First-principles data

With r²SCAN, we obtain for the (010) surface plane of Ba3P4 [Fdd2, no. 43] (slab thickness = 18.3 Å) a valence band maximum below the vacuum level of 2.87 eV.
Calculations on an isolated sheet of SnGeS4 [P2/m, no. 10] (thickness 1 layer) with PBE+D3(BJ) yield a valence band maximum below the vacuum level of 6.48 eV.
With HSE06@PBE, we obtain for the (11-20) surface plane of Na2ClBr [R-3m, no. 166] (slab thickness = 8.0 Å) a valence band maximum below the vacuum level of 6.98 eV.
Calculations on an isolated sheet of In2SeS [P-3m1, no. 164] (N = 3 layers) with PBE+D3(BJ) (remark: doubtful) yield a valence band maximum below the vacuum level of 5.64 eV.
Calculations on the (001) surface of BiSeCl [Pnma] (7.8 Å film) with PBE yield a valence band maximum below the vacuum level of 6.06 eV.
With PBE0@PBE, we obtain for the (110) surface plane of zinc-blende CdS (slab thickness = 6.2 Å) a valence band maximum below the vacuum level of 6.90 eV. Experiment gives CdS (phase not stated) an ionisation energy of 6.7 eV (single crystal, (110) face, 1x1 surface).
With PBE0@PBE, we obtain for the (11-20) surface plane of rhombohedral NbNaO3 [R3c, no. 161] (slab thickness = 10.8 Å) a valence band maximum below the vacuum level of 8.11 eV.
With LDA, we obtain for an isolated sheet of InLiBr2I2 [P2/m, no. 10] (thickness 1 layer) a valence band maximum below the vacuum level of 6.65 eV.
Calculations on the (110) surface of CsCl-type RbBr [Pm-3m] (17.3 Å film) with PBE yield a valence band maximum below the vacuum level of 4.99 eV.
With HSE06@PBE, we obtain for the (010) surface plane of Al3InN4 [Cm, no. 8] (slab thickness = 8.0 Å) a valence band maximum below the vacuum level of 6.30 eV.
Calculations on the (11-20) surface of GaAlO3 [R3c] (9.9 Å film) with PBE+D3 yield a valence band maximum below the vacuum level of 7.01 eV.
With PBE, we obtain for a sheet of BaBiS2F a valence band maximum below the vacuum level of 5.47 eV.
With PBEsol, we obtain for an isolated sheet of MoTe2 a valence band maximum below the vacuum level of 4.94 eV.
With PBEsol, we obtain for the (10-10) surface plane of 2H-ZnSe (slab thickness = 10.3 Å) a valence band maximum below the vacuum level of 5.65 eV. Experimentally, ZnSe (F-43m) has an ionisation energy of 6.76 eV.
With MS2, we obtain for the (110) surface of zinc-blende InSb [F-43m] (11.5 Å film) a valence band maximum below the vacuum level of 4.65 eV. Experiment gives it an ionisation energy of 4.77 eV (single crystal, (110) face, 300 K, p-type, 5e14 cm-3, photoelectric emission).
With PBEsol, we obtain for the (11-20) surface plane of InAgTe2 [R3m, no. 160] (slab thickness = 6.9 Å) a valence band maximum below the vacuum level of 5.03 eV.
Calculations on an isolated sheet of Ga4In4SeS3Te4 with LDA (remark: doubtful) yield a valence band maximum below the vacuum level of 5.59 eV.
With r2SCAN+rVV10, we obtain for the (11-20) surface plane of PtK2C2 [P-3m1, no. 164] (slab thickness = 10.4 Å) a valence band maximum below the vacuum level of 2.26 eV.
With LDA, we obtain for an isolated sheet of BiSbS3 [R3m, no. 160] (N = 2 layers) (remark: doubtful) a valence band maximum below the vacuum level of 6.11 eV.
Calculations on the (10-10) surface plane of Sn3SSe2 [P-3m1, no. 164] (slab thickness = 7.2 Å) with HSE06 yield a valence band maximum below the vacuum level of 5.25 eV.
Calculations on the (11-20) surface plane of Al2NP [P3m1, no. 156] (slab thickness = 5.2 Å) with BLYP yield a valence band maximum below the vacuum level of 5.02 eV.
With LDA, we obtain for the (11-20) surface of Zn2SSe [R3m] (7.8 Å film) a valence band maximum below the vacuum level of 5.89 eV.
With PBEsol, we obtain for an isolated sheet of SbOBr a valence band maximum below the vacuum level of 6.65 eV.
Calculations on the (11-20) surface plane of CdGeN2 [R3m, no. 160] (slab thickness = 8.4 Å) with PBE yield a valence band maximum below the vacuum level of 5.20 eV.
Calculations on the (001) surface of LiScO2 [P41212] (4.9 Å film) with PBEsol yield a valence band maximum below the vacuum level of 4.92 eV.
With PBE, we obtain for the (001) surface plane of monoclinic HfO2 [P21/c, no. 14] (slab thickness = 10.5 Å) a valence band maximum below the vacuum level of 7.16 eV.
With HSE06+D3(BJ), we obtain for the (11-20) surface plane of Al2GaInP4 [R3m, no. 160] (slab thickness = 3.9 Å) a valence band maximum below the vacuum level of 6.26 eV.
Calculations on the (11-20) surface plane of HgCdSeTe [R3m, no. 160] (slab thickness = 6.7 Å) with HSE06 yield a valence band maximum below the vacuum level of 5.73 eV.
With LDA, we obtain for the (100) surface plane of HgCdS2 [Pca21, no. 29] (slab thickness = 10.8 Å) a valence band maximum below the vacuum level of 6.06 eV.
Calculations on the (110) surface plane of ThSiO4 [I41/amd, no. 141] (slab thickness = 12.6 Å) with HSEsol yield a valence band maximum below the vacuum level of 8.13 eV.
Calculations on an isolated sheet of NbS2Cl2 [C2/m, no. 12] (thickness 1 layer) with rev-vdW-DF2 yield a valence band maximum below the vacuum level of 5.85 eV.
Calculations on the (100) surface plane of InCsSe3 [P21/c, no. 14] (slab thickness = 8.0 Å) with r2SCAN+rVV10 yield a valence band maximum below the vacuum level of 4.93 eV.